Within HSE06+D3, Ga2STe [C2/m, No. 12] is found to have a mean spacing of the layers of 8.489 Å.
Within HSE06+D3, Se3Sn2Te [Pm, No. 6] is found to have a mean spacing of the layers of 6.455 Å.
MoSeTe3V [C2/m, No. 12] was studied in rVV10, where its mean spacing of the layers equals 6.839 Å.
Within r²SCAN+rVV10, Tl2ReBr6 [C2/m] (remark: not the ground state) is found to have a mean spacing of the layers of 6.059 Å.
Sb6S4Se2Te3 [Cm] was studied in r²SCAN+D3(BJ), where its mean spacing of the layers equals 9.804 Å.
S7SeSn3Ti [Pm, No. 6] was studied in HSE06+D3, where its mean spacing of the layers equals 6.059 Å.
Mo2S5TeW [Cm, No. 8] was studied in r²SCAN+D3(BJ), where its mean spacing of the layers equals 6.457 Å.
Co2TeO3Cl2 [P21/m] was studied in r²SCAN+rVV10, where its mean spacing of the layers equals 7.733 Å.